Simulation summary

hexagonal B4 Sc1 V1 (P6/mmm); r2SCAN; worst-axis ρ0λ: 32.6 ×10⁻¹⁶ Ω m²
SrPdCu (P-6m2); r2SCAN; worst-axis ρ0λ: 34.2 ×10⁻¹⁶ Ω m²
tetragonal Fe1 Ir2 Ti1 (P4/mmm); r2SCAN; worst-axis ρ0λ: 14.3 ×10⁻¹⁶ Ω m²
rhombohedral As1 In6 O12 (R-3); r2SCAN; worst-axis ρ0λ: 114 ×10⁻¹⁶ Ω m²; degree of transport spin polarisation: -99 %